NbCrBiO6 (Cmm2, #35) was studied in r2SCAN+U, where its mean phonon frequency (Bi) equals 128 cm-1, its mean phonon frequency (Cr) equals 295 cm-1, its mean phonon frequency (Nb) equals 232 cm-1 and its mean phonon frequency (O) equals 418 cm-1.
Within r2SCAN, IrNa2Cs2O4 (C2/m, #12) is found to have a mean phonon frequency (Cs) of 72 cm-1, a mean phonon frequency (Na) of 196 cm-1, a mean phonon frequency (Ir) of 147 cm-1 and a mean phonon frequency (O) of 365 cm-1.
Within r2SCAN+rVV10, Ga4InCuTe8 (P-42m, #111) is found to have a mean phonon frequency (Cu) of 125 cm-1, a mean phonon frequency (In) of 118 cm-1, a mean phonon frequency (Ga) of 157 cm-1 and a mean phonon frequency (Te) of 107 cm-1.
Within r2SCAN+rVV10, thorium triselenide (P2_1/m, #11) is found to have a mean phonon frequency (Th) of 105 cm-1 and a mean phonon frequency (Se) of 138 cm-1.
Within r2SCAN, magnesium hydrogen selenite (P2_1/c, #14) is found to have a mean phonon frequency (Mg) of 314 cm-1, a mean phonon frequency (H) of 1596 cm-1, a mean phonon frequency (Se) of 247 cm-1 and a mean phonon frequency (O) of 439 cm-1.
Sn3SrSe4 (Pm, #6) was studied in r2SCAN+rVV10, where its mean phonon frequency (Sr) equals 107 cm-1, its mean phonon frequency (Sn) equals 89 cm-1 and its mean phonon frequency (Se) equals 122 cm-1.
double perovskite TiCoLa2O6 was studied in r2SCAN+U, where its mean phonon frequency (La) equals 126 cm-1, its mean phonon frequency (Co) equals 215 cm-1, its mean phonon frequency (Ti) equals 319 cm-1 and its mean phonon frequency (O) equals 385 cm-1.
NiSbSe (P213) was studied in r2SCAN, where its mean phonon frequency (Ni) equals 181 cm-1, its mean phonon frequency (Sb) equals 127 cm-1 and its mean phonon frequency (Se) equals 152 cm-1.
ZrRh2Ba3O9 (P6_3/mmc, #194) was studied in r2SCAN, where its mean phonon frequency (Ba) equals 95 cm-1, its mean phonon frequency (Rh) equals 265 cm-1, its mean phonon frequency (Zr) equals 220 cm-1 and its mean phonon frequency (O) equals 385 cm-1.
In2Mg3Se6 (R3, #146) was studied in r2SCAN+rVV10, where its mean phonon frequency (Mg) equals 251 cm-1, its mean phonon frequency (In) equals 123 cm-1 and its mean phonon frequency (Se) equals 137 cm-1.
Ti2MnO5 (C2/c, #15) was studied in r2SCAN+U, where its mean phonon frequency (Mn) equals 189 cm-1, its mean phonon frequency (Ti) equals 309 cm-1 and its mean phonon frequency (O) equals 427 cm-1.
calcium metagermanate (C2/c, #15) was studied in r2SCAN, where its mean phonon frequency (Ca) equals 224 cm-1, its mean phonon frequency (Ge) equals 293 cm-1 and its mean phonon frequency (O) equals 451 cm-1.
Within r2SCAN, Nb4BaO6 (P4/mmm, #123) is found to have a mean phonon frequency (Ba) of 99 cm-1, a mean phonon frequency (Nb) of 221 cm-1 and a mean phonon frequency (O) of 422 cm-1.
Within r2SCAN+U, WYBa2O6 (P4_2/m, #84) is found to have a mean phonon frequency (Ba) of 93 cm-1, a mean phonon frequency (Y) of 211 cm-1, a mean phonon frequency (W) of 187 cm-1 and a mean phonon frequency (O) of 369 cm-1.
ordered InTe0.5S2.5 (P1, #1) was studied in r2SCAN+rVV10, where its mean phonon frequency (In) equals 115 cm-1, its mean phonon frequency (Te) equals 118 cm-1 and its mean phonon frequency (S) equals 227 cm-1.
Within r2SCAN+rVV10, YSb3S6 (P2_1/m, #11) is found to have a mean phonon frequency (Y) of 145 cm-1, a mean phonon frequency (Sb) of 108 cm-1 and a mean phonon frequency (S) of 224 cm-1.
Within r2SCAN, Cu2CdSnSe2S2 (Fmm2) is found to have a mean phonon frequency of 158 cm-1, a Debye temperature of the mean phonon frequency of 303 K, a widest phonon gap of 22 cm-1, a zero point energy of 29.4 meV/atom and an isochoric specific heat at 298 K of 0.323 J/(g K).
kesterite-type copper zinc germanium sulfide was studied in r2SCAN, where its mean phonon frequency (Cu) equals 119 cm-1, its mean phonon frequency (Zn) equals 148 cm-1, its mean phonon frequency (Ge) equals 203 cm-1 and its mean phonon frequency (S) equals 278 cm-1.
Gd2SiO4Te (Pbcm, #57) was studied in r2SCAN, where its mean phonon frequency (Gd) equals 116 cm-1, its mean phonon frequency (Si) equals 574 cm-1, its mean phonon frequency (O) equals 466 cm-1 and its mean phonon frequency (Te) equals 111 cm-1.
Within r2SCAN, Nb3O7F (Cm, #8) is found to have a mean phonon frequency (Nb) of 256 cm-1, a mean phonon frequency (O) of 446 cm-1 and a mean phonon frequency (F) of 289 cm-1.
V6Cu11O26 (P-1, #2) was studied in r2SCAN, where its mean phonon frequency (Cu) equals 194 cm-1, its mean phonon frequency (V) equals 399 cm-1 and its mean phonon frequency (O) equals 435 cm-1.
InHgPSe (R3m, #160) was studied in r2SCAN+rVV10, where its mean phonon frequency (Hg) equals 60 cm-1, its mean phonon frequency (In) equals 120 cm-1, its mean phonon frequency (P) equals 291 cm-1 and its mean phonon frequency (Se) equals 146 cm-1.
Ga2Te2S (Cc, #9) was studied in r2SCAN+rVV10, where its mean phonon frequency (Ga) equals 166 cm-1, its mean phonon frequency (Te) equals 111 cm-1 and its mean phonon frequency (S) equals 229 cm-1.
yttrium fluoride (P-3c1, #165) was studied in r2SCAN, where its mean phonon frequency (Y) equals 184 cm-1 and its mean phonon frequency (F) equals 303 cm-1.
Within r2SCAN, Be2SnSiP4 (I-4) is found to have a mean phonon frequency (Be) of 489 cm-1, a mean phonon frequency (Sn) of 147 cm-1, a mean phonon frequency (Si) of 356 cm-1 and a mean phonon frequency (P) of 311 cm-1.
CrLaSeO6 (P-31c, #163) was studied in r2SCAN+U, where its mean phonon frequency (La) equals 119 cm-1, its mean phonon frequency (Cr) equals 333 cm-1, its mean phonon frequency (Se) equals 325 cm-1 and its mean phonon frequency (O) equals 462 cm-1.
D022 niobium trialuminide (I4/mmm, #139) was studied in r2SCAN, where its mean phonon frequency (Nb) equals 209 cm-1 and its mean phonon frequency (Al) equals 284 cm-1.
InBiBa2S5 (Cmc2_1, #36) was studied in r2SCAN+rVV10, where its mean phonon frequency (Ba) equals 87 cm-1, its mean phonon frequency (Bi) equals 81 cm-1, its mean phonon frequency (In) equals 123 cm-1 and its mean phonon frequency (S) equals 207 cm-1.
Na5Tb4Si4O16F (I-4) was studied in r2SCAN, where its mean phonon frequency (Na) equals 169 cm-1, its mean phonon frequency (Tb) equals 146 cm-1, its mean phonon frequency (Si) equals 601 cm-1, its mean phonon frequency (O) equals 469 cm-1 and its mean phonon frequency (F) equals 263 cm-1.
Within r2SCAN, zircon-type terbium arsenate is found to have a mean phonon frequency (Tb) of 145 cm-1, a mean phonon frequency (As) of 342 cm-1 and a mean phonon frequency (O) of 462 cm-1.
V2Cr2MgS8 (Imm2, #44) was studied in r2SCAN, where its mean phonon frequency equals 242 cm-1, its Debye temperature of the mean phonon frequency equals 464 K, its widest phonon gap equals 23 cm-1, its zero point energy equals 45.0 meV/atom and its isochoric specific heat at 298 K equals 0.587 J/(g K).
Within r2SCAN, SnNiSc (Pnma, #62) is found to have a mean phonon frequency (Sc) of 179 cm-1, a mean phonon frequency (Ni) of 162 cm-1 and a mean phonon frequency (Sn) of 139 cm-1.